Ba$_2$CoGa (space group No. 160), -0.5% uniaxial strain along [11-20] by r²SCAN -> lowest optical phonon at the zone centre (negative if imaginary) 30.69 cm⁻¹
AgZnVO$_4$ (space group No. 82), -0.8% biaxial strain in the (100) plane by HISS -> lowest optical phonon at the zone centre (negative if imaginary) 68.55 cm⁻¹
In$_2$Ga$_2$AsP$_3$ (space group No. 160), at 0.5 GPa by SOGGA -> lowest optical phonon at the zone centre (negative if imaginary) 37.68 cm⁻¹
Na$_2$SeI$_4$ (space group No. 139) by SevenNet-0 (machine-learned potential) -> lowest optical phonon at the zone centre (negative if imaginary) -27.75 cm⁻¹